[r2SCAN+SOC] BaCa2Mg [P4mm], (110) surface, 8.7 Å film (remark: doubtful: it includes the strain energy of another functional's geometry): γ_surf = 0.5 J m⁻²
[PBEsol] (110) tetragonal Ti2CrRh surface [P4/mmm], 6.4 Å thick film: γ_surf = 2.6 J m⁻²
[r2SCAN] (100) orthorhombic TaMoO4 surface [Cmmm], 10.4 Å thick film: γ_surf = 1.0 J m⁻²
[LDA] cubic BAs [F-43m], (110) surface, 22.0 Å film (remark: doubtful: it includes the strain energy of another functional's geometry): γ_surf = 1.8 J m⁻²
[r2SCAN+D3(BJ)-ATM+SOC] NbMo2Al8 [C2/m], (100) surface, 9.1 Å film (remark: doubtful: it includes the strain energy of another functional's geometry): γ_surf = 2.5 J m⁻²
[PET-OMat-S (machine-learned potential)] (010) orthorhombic Hf5C4N surface [Immm], 6.9 Å thick film: γ_surf = 1.7 J m⁻²
[HSE12] (11-20) rhombohedral BaSrZnAl surface [R3m], 4.5 Å thick film (remark: doubtful: it includes the strain energy of another functional's geometry): γ_surf = 0.5 J m⁻²
[r2SCAN] (10-10) hexagonal SrIrZn2 surface [P6_3/mmc], 3.7 Å thick film: γ_surf = 1.1 J m⁻²